PBE0-D3(BJ) predicts that gaseous CuO has a copper-oxygen bond length (central atom to ligand atom) of 1.724 Å, an IAO partial charge of the central Cu atom of 0.66 e and a q_Bader of the central Cu of 0.60 e.
r²SCAN predicts that Ni substituting for Si at the metastable form of the coincidence interface of Si-terminated NiSi2(111) with O-terminated α-quartz SiO2(0001) (one antisite atom per 0.88 nm², 7:4 coincidence of surface cells, 19.1° rotation, SiO2 strained by 2.4% and 2.4%) (remark: not checked against measurements; an idealized interface, with no sites tried inside the SiO2; the partner has distorted; the clean interface may be only metastable; the fracture surfaces are metastable; the conductor would break within itself first; the bare oxygen-rich face may have a lower form) has a ΔE_seg^s, bulk NiSi2 substitutional site → NiSi2 fracture surface, antisite atom (negative if segregation is favored) of -0.40 eV.
TASK on r2SCAN geometries predicts that the shifted antiphase boundary on (110) in cubic BN (space group #216) (rigidly shifted along the boundary plane from the ideal structure, periodicity 30 Å) (remark: not checked against measurements) has a calculated band-gap shrinkage of 0.080 eV, a VBM shift relative to the perfect crystal of 0.024 eV and a conduction band minimum relative to that of the pristine bulk of -0.057 eV.
r2SCAN-D4/SMD//B3LYP-D4 gives the aqueous cleavage of the Si-N bond of Si(NH2)2F-NHSiH3 (a cluster model of silicon nitride) by acid hydrolysis with H3O⁺ (1 further explicit water, etchant at 1 mol/L, associative path) (remark: this method missed its lab check; the change with temperature is unreliable; probably overstates the barrier, as another protonated group would leave first; with so few waters the separated reactants lie too high, so the etchant seems too reactive; ωB97M-V's Si-N barriers are far below those from measured etch rates) a log10 of the pseudo-first-order Eyring rate constant per bond in s⁻¹ at 80 °C and 1 mol/L etchant of 2.8 and a log10 of the pseudo-first-order Eyring rate constant per bond in s⁻¹ at 160 °C and 1 mol/L etchant of 4.4.
HSE06 (partly with r2SCAN force constants) + T-matrix and Boltzmann transport predicts that a Fe-on-Al substitution in corundum (Al2O3) (neutral charge state, spin moment 5 μB, defect density 1×10²⁰ cm⁻³, orientationally averaged) (remark: the same calculation in r2SCAN missed its lab check; leaves out scattering by the defect's spin or reorientation) has a kL (T = 200 K) of 59.2 W m⁻¹ K⁻¹, a kL (T = 400 K) of 23.6 W m⁻¹ K⁻¹ and a kL (T = 600 K) of 15.4 W m⁻¹ K⁻¹.
r2SCAN+rVV10 gives H2 on clean NiSi(010) (Pnma setting, b the shortest axis) (intact molecule, surface coverage 0.89 nm^-2) (remark: the thin slab distorts; the surface is metastable, as it has a lower form) a Q_Bader(adsorbate), net of -0.03 e and a Φ(with adsorbate) − Φ(without adsorbate) of -0.22 eV.
r2SCAN+rVV10 gives the reaction Si-O + H2O → Si-OH + H-O of one molecule with one Si-O bond in densified amorphous SiO2 network (before reaction, molecule next to a 1.62 Å scissile bond chosen as representative, where the attacked silicon has 4 O ligands and the leaving oxygen binds 2 Si at 137° to the bond) (remark: the glass is a bond-switching model; other bonds change too) a distance between the attacked Si and the leaving O of 1.62 Å, a r(Si_attacked–O_molecule) of 4.53 Å, a r(O_mol···H_transferred) of 0.98 Å and a distance between the leaving O and the transferred H of 4.65 Å.
r²SCAN predicts that the Σ13 (31-40)[0001] symmetric tilt grain boundary in hcp Ti (remark: not checked against measurements; r2SCAN puts another bulk phase lower; a lower structure may exist; the boundary is a wide layer; the boundary was relaxed in a higher electronic state) has a W_sep (to plain, relaxed crystal faces) of 3.58 J/m2.
HSE06 on r2SCAN geometries predicts that a Ga atom (bonded to 4 O; 3.66 Å from the defect) at an O vacancy holding one H (charge +1; as H on metal; the missing O was bonded to 1 Ga and 3 Zn; nearest metals Zn at 1.7 Å, Zn at 1.8 Å, Zn at 2.6 Å, Ga at 3.2 Å and Ga at 3.2 Å) in amorphous Ga-Zn oxide (Ga:Zn = 1:1) (remark: such values missed their lab check; a learned potential made the glass; includes a lasting rearrangement of the glass) has a ⁷¹Ga quadrupolar coupling constant C_Q of 15.7 MHz.
PBE0-D3(BJ) gives the gas-phase reaction Sn(dmamp)2 + NH3 → Sn(NH2)(dmamp) + Hdmamp (dmamp: 1-dimethylamino-2-methyl-2-propoxo) (remark: not checked against measurements; the saddle lies below the separated products; the barrier from the reactants' complex may be much higher) an enthalpy of activation, ΔH‡, at T = 298 K for a single step, with separated reactants as the zero of enthalpy of 48.1 kJ/mol and a single-step activation entropy from isolated reactants at T = 298 K, p = 1 bar of -150 J/(mol K).
GGA-PBEsol gives W (space group Im-3m) (in shear on (110) along [001], other stresses relaxed) a true (Cauchy) shear stress when sheared by 21% of 25.2 GPa, a true (Cauchy) shear stress when sheared by 24.5% of 27.6 GPa, a true (Cauchy) shear stress when sheared by 28% of 28.9 GPa, a true (Cauchy) shear stress when sheared by 31.5% of 29.5 GPa, a true (Cauchy) shear stress when sheared by 35% of 28.9 GPa and a true (Cauchy) shear stress when sheared by 38.5% of 26.6 GPa.
r²SCAN predicts that a Ga atom (bonded to 4 O; 3.66 Å from the defect) at an O vacancy holding one H (charge +1; as H on metal; the missing O was bonded to 2 In and 2 Zn; nearest metals Zn at 1.8 Å, In at 2.1 Å, In at 2.5 Å, Zn at 2.6 Å and In at 3.1 Å) in amorphous In-Ga-Zn oxide (In:Ga:Zn = 3:1:2) (remark: such values missed their lab check; a learned potential made the glass) has a ⁷¹Ga quadrupolar coupling constant C_Q of -12.4 MHz and an EFG asymmetry parameter η of 0.85.